Computed values

| crystal | symmetry | system | theory | result | lab value |
|---|---|---|---|---|---|
| rhombohedral LaFeO₃ | No. 167 | AFM, alternating (0001) planes | DFT-PBE | ρ_calc 6.507 g/cc; average nearest-neighbor distance ⟨dNN⟩ 2.098 angstrom | LaFeO3 (orthorhombic perovskite, Pbnm, Pnma): density 6.705 g/cm³ (powder, XRD Rietveld refinement) |
| Ta | Im-3m | - | DFT-PBEsol | average DOS within approximately ±0.2 eV of the Fermi level 1.301 states/eV per atom; ⟨vF⟩ 6.162 10⁵ m/s; G_VRH 72.89 GPa; Young's modulus (Voigt–Reuss–Hill average) 196.1 GPa; elastic constant C11 291.8 GPa; elastic constant C12 170.3 GPa | shear modulus 70 GPa, Young's modulus 186 GPa (body-centered cubic, 298 K), C11 262 GPa (bcc), C12 161 GPa (bcc, single crystal, 298 K) |